DFT results

Compound, Space group, Case, Theory, Remark, Result
α-quartz SiO2, -, "Cr(Si) defect, using elemental reference phases for the atomic chemical potentials", HSE06 hybrid DFT, a hybrid suits this metal reservoir poorly; not checked against measurements, formation energy at the VBM for charge state -2 15.78 eV
BiSbTe3, "P2/m, #10", "Zr(Bi) defect, ordered alloy, under the most favorable growth conditions for the defect, Δμ_Zr = -2.74 eV and Δμ_Bi = -0.34 eV relative to the elemental phases", r2SCAN+rVV10 with HSE06 band edges + a hydrogenic model with r2SCAN's band mass, an unsure finite-size correction; not checked against measurements, formation energy at the VBM for charge state 0 0.75 eV
YAl3N4, "Cm, #8", "Sb(Y) defect, ordered alloy, under the most favorable growth conditions for the defect, Δμ_Sb = 0 eV and Δμ_Y = -2.89 eV relative to the elemental phases", r2SCAN with HSE06 band edges, the host itself is unstable; the chemical potentials are unsure; not checked against measurements, formation energy at the VBM for charge state +2 -3.17 eV; formation energy at the VBM for charge state +1 -0.63 eV; formation energy at the VBM for charge state 0 2.16 eV; formation energy with the Fermi level at midgap 0.54 eV
BN, "F-43m, #216", "Zn(i) defect, at the chemical-potential limit giving the lowest formation energy, Δμ(Zn) = 0 eV (elemental reference)", r2SCAN with HSE06 band edges, a lower state may be missing; not checked against measurements, formation energy at the VBM for charge state +2 8.81 eV; formation energy at the VBM for charge state +1 12.31 eV; formation energy with the Fermi level at midgap 14.60 eV
wurtzite GaN, P63mc, "K on Ga's site, in the growth that favours it most, with chemical potentials relative to the elements of -0.18 eV for K and -0.27 eV for Ga", r2SCAN with HSE06 band edges, not converged with the cell's size; not checked against measurements, formation energy at the VBM for charge state +1 5.89 eV; formation energy at the VBM for charge state 0 6.77 eV; formation energy at the VBM for charge state -2 9.72 eV
ZnInGaO4, "R3m, #160", "Co(Zn) defect, best-case growth conditions for incorporation, μ_Co = 0 eV and μ_Zn = -0.85 eV with the elemental standard states as zero", r2SCAN with HSE06 band edges, not checked against measurements, formation energy at the VBM for charge state +2 -2.71 eV; formation energy at the VBM for charge state +1 -1.88 eV; formation energy at the VBM for charge state 0 0.10 eV; formation energy with the Fermi level at midgap -0.37 eV
HfZrO4, "P2_1, #4", "N(i) defect, ordered alloy, elemental reference states for all atomic chemical potentials", HSE06 hybrid DFT, a lower state may be missing; not checked against measurements, formation energy at the VBM for charge state -3 14.31 eV
2H-WS2, P63/mmc, "C on W's site, in the growth that favours it most, with chemical potentials relative to the elements of 0 eV for C and -2.74 eV for W", r2SCAN+rVV10 with HSE06 band edges, the defect may not keep this charge in a larger cell; not checked against measurements, formation energy at the VBM for charge state +2 6.11 eV
tetragonal ZrO2, -, "Cr(Zr) defect, best-case growth conditions for incorporation, μ_Cr = -4.49 eV and μ_Zr = -8.96 eV with the elemental standard states as zero", r2SCAN with HSE06 band edges, not checked against measurements, formation energy at the VBM for charge state +2 -2.44 eV; formation energy at the VBM for charge state +1 -0.64 eV; formation energy at the VBM for charge state 0 1.30 eV; formation energy at the VBM for charge state -1 3.97 eV; formation energy at the VBM for charge state -2 8.61 eV; formation energy at the VBM for charge state -3 14.64 eV
α-Ga2O3, R-3c, "N on O's site, in the growth that favours it most, with chemical potentials relative to the elements of -1.03 eV for N and -3.27 eV for O", r2SCAN with HSE06 band edges, not checked against measurements, formation energy at the VBM for charge state +3 -1.45 eV; formation energy at the VBM for charge state +2 0.00 eV; formation energy at the VBM for charge state 0 2.73 eV; formation energy at the VBM for charge state -1 5.05 eV; formation energy with the Fermi level at midgap 2.73 eV
Si, -, "Mg(i) defect, at the chemical-potential limit giving the lowest formation energy, Δμ(Mg) = -0.31 eV (elemental reference)", r2SCAN with HSE06 band edges, a lower state may be missing; not checked against measurements, formation energy at the VBM for charge state +2 1.06 eV; formation energy with the Fermi level at midgap 2.20 eV
cubic perovskite SrTiO3, -, "Ru(Ti) defect, using elemental reference phases for the atomic chemical potentials", HSE06 hybrid DFT, a hybrid suits this metal reservoir poorly; not checked against measurements, formation energy at the VBM for charge state -1 9.12 eV; formation energy at the VBM for charge state -2 11.78 eV
rutile TiO2, "P4_2/mnm, #136", "H(O) defect, best-case growth conditions for incorporation, μ_H = -0.71 eV and μ_O = -3.71 eV with the elemental standard states as zero", r2SCAN with HSE06 band edges + a polaron self-interaction correction, not checked against measurements, formation energy at the VBM for charge state 0 1.61 eV
wurtzite AlN, P63mc, "interstitial Mn, in the growth that favours it most, with chemical potentials relative to the elements of 0 eV for Mn", r2SCAN with HSE06 band edges, a lower state may be missing; an unsure finite-size correction; not checked against measurements, formation energy at the VBM for charge state +4 -0.62 eV; formation energy at the VBM for charge state +3 -0.32 eV
tetragonal perovskite BaTiO3, -, "Hf(Ba) defect, best-case growth conditions for incorporation, μ_Hf = -2.57 eV and μ_Ba = -2.29 eV with the elemental standard states as zero", r2SCAN with HSE06 band edges + a hydrogenic model with r2SCAN's band mass, the perfect host is probably unstable at 0 K; not checked against measurements, formation energy at the VBM for charge state +1 -1.30 eV; formation energy at the VBM for charge state 0 2.00 eV
molybdenite (MoS2), "P6_3/mmc, #194", "C(Mo) defect, best-case growth conditions for incorporation, μ_C = 0 eV and μ_Mo = -2.97 eV with the elemental standard states as zero", r2SCAN+rVV10 with HSE06 band edges, not checked against measurements, formation energy at the VBM for charge state 0 4.89 eV; formation energy at the VBM for charge state -1 5.48 eV; formation energy at the VBM for charge state -2 6.66 eV; formation energy with the Fermi level at midgap 4.74 eV